First-principles data

With r2SCAN meta-GGA, we obtain for orthorhombic Ti2Cr2CN (space group Imma) a volume of 10.6 Å³ per atom.
Calculations on rhombohedral BiGaSb2S6 (space group R3m) (in the unit cell of BiInSb2S6) with rVV10 yield a calculated band gap of 0.39 eV.